Compound & Space group & Case & Functional & Mean atomic volume [Å3/atom] \\
\hline
Ca7 O8 Sn1 & #160 & without spin polarization & r²SCAN & 14.2 \\
B2 Be2 Pt1 & #59 & - & r²SCAN & 8.9 \\